DFT results

## Au [Fm-3m], Co diffusing by the vacancy mechanism, substitutional on the Au site, paired with V_Au
RPBE on r2SCAN geometries results
remark: not checked against measurements
barrier to long-range 3D migration: 0.62 eV
highest transition-state energy among the impurity hops, referenced to the ground-state impurity–vacancy complex: 0.62 eV
binding energy of the solute–vacancy pair (positive values mean binding): -0.01 eV

## 3C-Ag, v_Ag-mediated Pt_Ag diffusion, path: the lowest for long-range travel
DFT-PBEsol results
migration barrier: 1.33 eV

## ZrSi2 [Cmcm], Ni diffusing by the vacancy mechanism, replacing Zr, paired with a vacancy on the Zr sublattice, axis lengths c < a < b
RPBE on r2SCAN geometries results
remark: not checked against measurements; activation energies built on it missed their lab check
activation energy for migration in the [100] direction: 3.57 eV
upper-bound migration barrier for diffusion in the (010) plane: 3.71 eV
upper-bound activation energy for migration in three dimensions: 4.86 eV
highest transition-state energy among the impurity hops, referenced to the ground-state impurity–vacancy complex: 1.77 eV

## ZrC [Fm-3m], Nb diffusing by the vacancy mechanism, substitutional on the Zr site, paired with V_Zr
optB86b-vdW on r2SCAN geometries results
remark: not checked against measurements; a lower path may be missing; may be too low, as another hop didn't converge; activation energies built on it missed their lab check
barrier to long-range 3D migration: 5.25 eV
highest transition-state energy among the impurity hops, referenced to the ground-state impurity–vacancy complex: 5.25 eV

## TaN [P-62m], migration of the Fe interstitial
PBEsol on r2SCAN geometries results
remark: not checked against measurements; a lower path may be missing
activation energy for migration in the [001] direction: 1.51 eV
upper-bound activation energy for migration in three dimensions: 2.39 eV

## interstitial O diffusion along the Σ3 (112)[1-10] symmetric tilt boundary of CsCl-type RuAl
RPBE results
remark: not checked against measurements
migration barrier Em, [1-10] direction: 1.07 eV
migration barrier Em, [11-1] direction: 1.61 eV
migration barrier along the easiest direction, referenced to bulk: -0.19 eV
migration barrier in the easiest direction minus the bulk's, plus the segregation energy: -0.80 eV

## W [Pm-3n], Be migration by the interstitial mechanism
RPBE on r2SCAN geometries results
remark: not checked against measurements; activation energies built on it missed their lab check
barrier to long-range 3D migration: 0.31 eV

## RhSi [Pnma], Au diffusing by the vacancy mechanism, at a Rh lattice site with a paired Rh vacancy, cell axes ordered b < a < c
RPBE on r2SCAN geometries results
remark: not checked against measurements; an upper bound; activation energies built on it missed their lab check
activation energy for migration in the [010] direction: 2.80 eV
upper-bound migration barrier for diffusion in the (001) plane: 2.93 eV
highest transition-state energy among the impurity hops, referenced to the ground-state impurity–vacancy complex: 2.35 eV

## Ni3Si [Pm-3m], migration of the Fe interstitial
DFT-r2SCAN results
remark: not checked against measurements
Em in the (001) plane: 0.62 eV
barrier to long-range 3D migration: 1.24 eV
solution energy at the highest saddle point, relative to bulk Fe: 4.75 eV
true interstitial energy above the ground-state configuration on a host lattice site: 0.41 eV
direct interstitial hopping barrier (no intermediate substitutional configuration): 0.91 eV

## AlRh [Pm-3m], Cu diffusing by the vacancy mechanism, substitutional on the Rh site, paired with V_Rh
PBEsol on r2SCAN geometries results
remark: not checked against measurements; an upper bound; activation energies built on it missed their lab check
barrier to long-range 3D migration: 3.46 eV
highest transition-state energy among the impurity hops, referenced to the ground-state impurity–vacancy complex: 2.37 eV

## TaC [Fm-3m], Be migration by the interstitial mechanism
DFT-r2SCAN results
remark: not checked against measurements
barrier to long-range 3D migration: 2.22 eV
solution energy at the highest saddle point, relative to bulk Be: 5.86 eV

## AlTi2N [P6_3/mmc], Mn diffusing by the vacancy mechanism, substitutional on the Al site, paired with V_Al
optB86b-vdW on r2SCAN geometries results
remark: not checked against measurements; activation energies built on it missed their lab check
Em in the (001) plane: 0.74 eV
highest transition-state energy among the impurity hops, referenced to the ground-state impurity–vacancy complex: 0.67 eV

## TiSi2 [Cmcm], migration of the Mn interstitial, b > c > a
DFT-r2SCAN results
remark: not checked against measurements
Em in the (010) plane: 3.45 eV
upper-bound activation energy for migration in three dimensions: 4.16 eV
solution energy at the highest saddle point, relative to bulk Mn: 4.44 eV

## CoSi2 [Fm-3m], Pd migration by the interstitial mechanism
PBEsol on r2SCAN geometries results
remark: not checked against measurements; a structure wasn't relaxed in its final electronic state
barrier to long-range 3D migration: 2.86 eV
solution energy at the highest saddle point, relative to bulk Pd: 2.63 eV
true interstitial energy above the ground-state configuration on a host lattice site: 0.47 eV
direct interstitial hopping barrier (no intermediate substitutional configuration): 3.99 eV

## MoN [Pnma], Pd migration by the interstitial mechanism, axes b < c < a
DFT-r2SCAN results
remark: not checked against measurements; the perfect host can distort, which makes this less sure
activation energy for migration in the [010] direction: 2.20 eV
barrier to long-range 3D migration: 2.54 eV
solution energy at the highest saddle point, relative to bulk Pd: 10.29 eV
true interstitial energy above the ground-state configuration on a host lattice site: 0.95 eV
direct interstitial hopping barrier (no intermediate substitutional configuration): 1.59 eV

## Ti3SiC2 [P6_3/mmc], Ir diffusing by the vacancy mechanism, substitutional on the Si site, paired with V_Si
optB86b-vdW on r2SCAN geometries results
remark: not checked against measurements; activation energies built on it missed their lab check
Em in the (001) plane: 0.73 eV
highest transition-state energy among the impurity hops, referenced to the ground-state impurity–vacancy complex: 0.28 eV

## TaSi2 [P6222], Fe migration by the vacancy mechanism, on Ta's site, paired with a vacancy of Ta
PBEsol on r2SCAN geometries results
remark: not checked against measurements; an upper bound; a lower path may be missing; activation energies built on it missed their lab check
activation energy for migration in the [010] direction: 5.45 eV
upper-bound activation energy for migration in three dimensions: 5.65 eV
highest transition-state energy among the impurity hops, referenced to the ground-state impurity–vacancy complex: 4.07 eV

## diffusion of the pair of substitutional Ag and a vacancy on Ni sites in bulk CsCl-type NiAl
DFT-PBEsol results
remark: not checked against measurements
migration energy: 2.59 eV

## Hf [P63/mmc], Ga migration by the vacancy mechanism, on Hf's site, paired with a vacancy of Hf
PBEsol on r2SCAN geometries results
remark: not checked against measurements
Em in the (001) plane: 0.81 eV
upper-bound activation energy for migration in three dimensions: 0.97 eV
highest transition-state energy among the impurity hops, referenced to the ground-state impurity–vacancy complex: 0.81 eV
binding energy of the solute–vacancy pair (positive values mean binding): 0.03 eV

## ZrN [Fm-3m], Bi diffusing by the vacancy mechanism, substitutional on the Zr site, paired with V_Zr
DFT-r2SCAN results
remark: not checked against measurements; activation energies built on it missed their lab check
barrier to long-range 3D migration: 4.24 eV
highest transition-state energy among the impurity hops, referenced to the ground-state impurity–vacancy complex: 1.87 eV

## rutile SnO2, migration of the Be interstitial, path: the lowest for long-range travel along one line, charge +2
DFT-r2SCAN results
remark: not checked against measurements
migration barrier: 0.77 eV
migration volume (positive if pressure raises the barrier): 0.5 Å³
strain derivative of the migration barrier for biaxial strain in the (001) plane (tensile positive): -45 meV/%
min. dE_m/dε over orientations (uniaxial stress ∥ [100], tensile ε > 0): -21 meV/%
highest change in migration barrier per unit tensile strain over all orientations, uniaxial stress along [100]: 3 meV/%

## 3C-SiC [F-43m], Pt migration by the interstitial mechanism, path: the lowest for long-range travel, charge +2
DFT-PBEsol results
remark: not checked against measurements
migration barrier: 1.95 eV

## hexagonal GeO2, migration of the Fe interstitial, path: the lowest for long-range travel along one line, charge +2
DFT-HSE06 results
remark: not checked against measurements
migration barrier: 0.03 eV

## Ta4N5 [I4/m], migration of the Ca interstitial
PBEsol on r2SCAN geometries results
remark: not checked against measurements
barrier to long-range 3D migration: 5.67 eV
solution energy at the highest saddle point, relative to bulk Ca: 5.66 eV

## diffusion of the pair of substitutional F and a vacancy on N sites along the Σ5 (310)[001] symmetric tilt grain boundary in rock-salt TiN
DFT-r2SCAN results
remark: not checked against measurements
migration barrier Em, [001] direction: 2.95 eV
migration barrier Em, [1-30] direction: 2.70 eV
migration barrier along the easiest direction, referenced to bulk: -0.23 eV
migration barrier in the easiest direction minus the bulk's, plus the segregation energy: -2.12 eV

## WSi2 [I4/mmm], Os migration by the vacancy mechanism, on W's site, paired with a vacancy of W
DFT-r2SCAN results
remark: not checked against measurements; an upper bound; activation energies built on it missed their lab check
Em in the (001) plane: 7.01 eV
upper-bound activation energy for migration in three dimensions: 9.01 eV
highest transition-state energy among the impurity hops, referenced to the ground-state impurity–vacancy complex: 5.64 eV

## HfSiO4 [I41/amd], Pt migration by the interstitial mechanism, path: the lowest for long-range travel along one line, charge 0
DFT-HSE06 results
remark: not checked against measurements
migration barrier: 0.76 eV
migration volume (positive if pressure raises the barrier): 1.8 Å³
strain derivative of the migration barrier for biaxial strain in the (001) plane (tensile positive): -67 meV/%
min. dE_m/dε over orientations (uniaxial stress ∥ [100], tensile ε > 0): -39 meV/%
highest change in migration barrier per unit tensile strain over all orientations, uniaxial stress along [100]: -25 meV/%

## HfC [Fm-3m], Pt diffusing by the vacancy mechanism, substitutional on the C site, paired with V_C
PBEsol on r2SCAN geometries results
remark: not checked against measurements; activation energies built on it missed their lab check
barrier to long-range 3D migration: 3.89 eV
highest transition-state energy among the impurity hops, referenced to the ground-state impurity–vacancy complex: 2.06 eV

## zircon-type ZrSiO4, migration of the Hf interstitial, path: the lowest for long-range travel along one line, charge +4
DFT-r2SCAN results
remark: not checked against measurements
migration barrier: 1.05 eV
migration volume (positive if pressure raises the barrier): 2.6 Å³
strain derivative of the migration barrier for biaxial strain in the (001) plane (tensile positive): -327 meV/%
dE_m/dε (uniaxial stress ∥ [100], tensile ε > 0): -156 meV/%

## TaB2 [P6/mmm], W migration by the vacancy mechanism, on Ta's site, paired with a vacancy of Ta
optB86b-vdW on r2SCAN geometries results
remark: not checked against measurements; activation energies built on it missed their lab check
Em in the (001) plane: 5.61 eV
upper-bound activation energy for migration in three dimensions: 8.11 eV
highest transition-state energy among the impurity hops, referenced to the ground-state impurity–vacancy complex: 5.14 eV

## RuSi [Pm-3m], Co diffusing by the vacancy mechanism, substitutional on the Ru site, paired with V_Ru
RPBE on r2SCAN geometries results
remark: not checked against measurements; an upper bound; activation energies built on it missed their lab check
barrier to long-range 3D migration: 3.46 eV
highest transition-state energy among the impurity hops, referenced to the ground-state impurity–vacancy complex: 2.68 eV

## Os [P6_3/mmc], K diffusing by the vacancy mechanism, substitutional on the Os site, paired with V_Os
optB86b-vdW on r2SCAN geometries results
remark: not checked against measurements
Em in the (001) plane: 3.23 eV
upper-bound activation energy for migration in three dimensions: 3.36 eV
highest transition-state energy among the impurity hops, referenced to the ground-state impurity–vacancy complex: 3.23 eV
binding energy of the solute–vacancy pair (positive values mean binding): 1.56 eV